DFT results

compound, case, functional, remark, log10 of the uptake rate on Mo(110) over that on Si3N4 (150 °C), log10 of the uptake rate on Mo(110) over that on Si3N4 (250 °C), log10 of the uptake rate on Mo(110) over that on Si3N4 (350 °C)
bare Mo(110) versus amorphous Si3N4 with surface densities of 4.3 nm⁻² NH2 and 4.3 nm⁻² NH, "initial uptake of dicarbonyl(methylcyclopentadienyl)(nitrosyl)molybdenum after the inhibitor (dimethylamino)trimethylsilane (100 Pa; a layer with a one-molecule gap in each cell wherever it stays), precursor at 10 Pa", transition-state theory on optB88-vdW//r²SCAN+rVV10 (no better than guessing on published processes), "r2SCAN+rVV10 missed its lab check on sticking probabilities; first steps on ideal surfaces, not a film's selectivity; one patch of a glass that a learned potential made; the slab has a lower form; this approach missed its lab check on selectivity; uptake on Mo(110) may be too high", 9.8, 9.0, 8.4